Compound & Case & Method & Remark & Result \\
\hline
Ge & Mg_i, charge +2, no free-carrier scattering, 1e20 defects/cm³ & r2SCAN + T-matrix and Boltzmann transport & this method missed its lab check on dopants that give free carriers & lattice thermal conductivity at 300 K with defect scattering from force-constant changes only (defect mass neglected) 49.1 W/m-K \\
beta-Si3N4 & O_i-O_N complex, charge -1, on the N site with 3 Si at 1.73 Å, atom: Si with 1 O at 1.61 Å and 3 N at 1.73 to 1.75 Å, part of the defect & DFT-r2SCAN & - & ground-state partial charge on silicon from Bader analysis 3.10 e; shift in the QTAIM atomic charge of Si from its value in the defect-free crystal 0.02 e \\